Formula & Symmetry & Theory & Least direct gap within one spin by G0W0 from HSE06 [eV] & Splitting of the conduction edge between the spins by G0W0 from HSE06 [eV] & Band gap by G0W0 from HSE06 [eV] & Splitting of the valence edge between the spins by G0W0 from HSE06 [eV] \\
\hline
ZrVO4 & P2/c & G0W0@HSE06 & 3.06 & 0.00 & 2.98 & 0.00 \\
MgVO3 & Pnma & G0W0@HSE06 & 2.12 & 0.00 & 1.96 & 0.00 \\